Simulation summary

r2SCAN on HSE06 geometries predicts that fluorine at an interstitial site next to a tellurium substitutional (F<sub>i</sub>–Te<sub>Si</sub>) in silicon-I (charge 0, spin 1/2, about C3v symmetry, nucleus: F with 1 Si at 1.72 Å, part of the defect, 6.02 Å from the atom with the most spin) (remark: the cell is far too small for this state; sensitive to the k-mesh; in a test radical the isotropic part was over 25% off the all-electron value) has an isotropic part of the fluorine-19 hyperfine coupling of 23.5 MHz and an axial component b of the fluorine-19 hyperfine interaction (A∥ = a<sub>iso</sub> + 2b) of 1.78 MHz.
RPBE//r2SCAN+rVV10 gives the reaction Y* + pyridine(g) → Y(py)* (py = pyridine) at a top Y atom (originally bonded to 3 O and 3 F) on fluorine-terminated bixbyite-type Y<sub>2</sub>O<sub>3</sub>(111) with a F surface density of 3.1 nm⁻² (surface unit cell of 1.94 nm²) (remark: not checked against measurements; a state may be metastable) a reaction energy ΔE for taking up the ligand of 0.05 eV.
r2SCAN+rVV10 gives a surface O atom (bonded to H and 2 Al, and to Ta of the adsorbate; donating 2 H bonds to O; 0.1 Å above the adsorbate-free surface's top heavy atom; one of 2 alike) beside the adsorbed product of the step O-H* + Ta(NtBu)(NEt2)3 → O-Ta(NtBu)(NEt2)2* + HNEt2 on α-Al<sub>2</sub>O<sub>3</sub> (0001) (hydroxylated, bridging OH: 15.3 nm⁻²) (0.73 nm⁻² coverage) (remark: the product may have lower forms) a d_O-H of 0.98 Å, a min. O-Al bond distance of 1.85 Å, a longest O–Al bond length of 2.01 Å, a length of the O-Ta bond to the adsorbed species of 2.40 Å and a shortest H···acceptor distance for H-bonds donated to O of 2.04 Å.
rev-vdW-DF2 predicts that the band of the Si-O stretch of O bonded to Si and Zn (mixed with the Zn-O stretch of O bonded to Si and Zn; one mode per cell) at the reacting site before the step Zn-O-H* + HfCl4 → Zn-O-HfCl3* + HCl (earlier: ZnMe2 binds at O-H and loses Me as CH4, then H2O replaces the grafted group's Me with OH, releasing CH4) on alpha-cristobalite SiO<sub>2</sub> (101) surface carrying 4.9 × 10¹⁴ single silanols/cm² (1.6 nm² supercell) has a d<sub>avg</sub> of the bonds involved in the stretching mode of 1.600 Å.
ωB97M-V/SMD//B3LYP-D4 gives the first intermediate in the aqueous cleavage of the Si-Si bond of SiF3-SiF3 (a cluster model of silicon) by water (3 further explicit waters, in pure water, associative path; at this point: adduct) a Si–Si(leaving group) Wiberg bond index of 0.77, a partial charge on the central Si from IAO population analysis of 1.61 e and an IAO charge on the leaving Si of 1.52 e.
rev-vdW-DF2 predicts that the surface reaction SiH<sub>4</sub>_ad → SiH<sub>3</sub>_ad + H_ad on Si-terminated Mo<sub>3</sub>Si(110) in the presence of 17.7 coadsorbed F per nm² (1.35 nm² surface supercell) (remark: this method missed its lab check on clean surfaces' barriers; the surface itself rearranges; it may split as it lands; the barrier may be too high, as the path starts above the reactants' lowest state; the layer rearranges into a higher form than its reference, and a lower one may exist) has an E<sub>a</sub> from the adsorbed reactant of 2.28 eV.
LC-ωPBE-D3(BJ)/SMD//B3LYP-D4 gives the cleavage of the Si–O bond in the Ti silicate model cluster Si(OH)<sub>3</sub>-OTi(OH)<sub>3</sub> by aqueous HF in the presence of H<sub>3</sub>O⁺ (associative reaction path, 1 M etchant as a preformed complex, 3 added explicit waters) (remark: this method missed its lab check; the change with temperature is unreliable; the metal has fewer neighbors than in many solids, so may react far more easily than its film; the metal may hold too few waters; forms with a further bridge, which can be much lower, were left out) a lg(k/s⁻¹) per bond from Eyring theory at 80 °C and c(preassociated etchant) = 1 mol/L of 7.7.
rev-vdW-DF2 predicts that an anti-aligned MgCl<sub>2</sub>-on-ZrS<sub>2</sub> bilayer under in-plane interlayer translation from the AbC AcB to the AbC BaC registry (site letters run upward, cations lowercase and anions uppercase, layers constrained to equal in-plane lattice constants) (remark: not checked against measurements; this method probably binds layers somewhat too strongly) has an interlayer binding energy density in AbC AcB stacking of 14.63 meV/Å², an energy barrier to interlayer sliding away from AbC AcB stacking of 14.99 meV per unit cell, an area-normalized sliding barrier from AbC AcB stacking of 1.300 meV/Å² and an energy barrier to interlayer sliding away from AbC BaC stacking of 6.74 meV per unit cell.